DFT results

Compound, Case, Theory, Remark, a_iso(¹¹⁹Sn) [MHz], Anisotropic ¹¹⁹Sn hyperfine coupling constant b (A∥ = a + 2b) [MHz]
rutile tin dioxide, "Os-for-Sn substitution, charge +3, spin 1/2, about D2h symmetry, nucleus: Sn with 6 O at 2.03 to 2.23 Å, 3.8 Å from the atom with the most spin, mean of 4 alike", PBEsol on HSE06 geometries, the isotropic part lacks core polarization, -31.5, -3.78